compound & space group & theory & computed band gap [eV] \\
\hline
Ba$_{2}$ZrRuO$_{6}$ & Fm-3m & PBEsol & 0.00 \\